| formula | symmetry | case | theory | result |
|---|---|---|---|---|
| ordered CaCu2Te1.5Se0.5 | Cm | under 3 GPa | DFT-HSE06 | minimum optical phonon frequency ω_min at the Γ point (imaginary modes negative) 40.70 cm-1 |
| Ca2SnSe2S | Imm2 | (001) biaxial strain, ε∥ = +2.25%, ε⊥ = 0 | DFT-PBEsol | minimum optical phonon frequency ω_min at the Γ point (imaginary modes negative) 34.26 cm-1; ⟨ε∞⟩ 9.810; n_avg (long-wavelength limit, mean over directions) 3.132 |
| CsCaP | P4/nmm | (001) biaxial strain, ε∥ = +1%, ε⊥ = 0 | DFT-PBEsol | minimum optical phonon frequency ω_min at the Γ point (imaginary modes negative) 47.26 cm-1; ⟨ε∞⟩ 6.023; n_avg (long-wavelength limit, mean over directions) 2.454; refractive index difference ne − no -0.031 |
| ordered In0.25Al0.75P0.5Sb0.5 | Cm | -2% (001) biaxial strain | SevenNet-0 (machine-learned potential) | minimum optical phonon frequency ω_min at the Γ point (imaginary modes negative) 50.66 cm-1 |